U2Cr3Si (P63/mmc): calculated and measured properties

Lattice constant a
- calculated, DFT-r2SCAN: 5.079 Å
- expt.: 5.125 Å (MgZn2 type)

Lattice constant c
- calculated, DFT-r2SCAN: 8.053 Å
- expt.: 8.265 Å (MgZn2 type)